Crystal, Space group, Method, Result
La2Fe2Ni15, R-3m, r2SCAN, resistivity times mean free path along worst axis 18.2 ×10⁻¹⁶ Ω m²; spin polarisation of current 55 %
CrRh2Pt8, C2/m, r2SCAN, resistivity times mean free path along worst axis 9.11 ×10⁻¹⁶ Ω m²; spin polarisation of current -37 %
Zr2Ru5ZnSi2, P4/mbm, r2SCAN, resistivity times mean free path along worst axis 33.2 ×10⁻¹⁶ Ω m²
Cu4Zn5, I4/mmm, r2SCAN, resistivity times mean free path along worst axis 8.48 ×10⁻¹⁶ Ω m²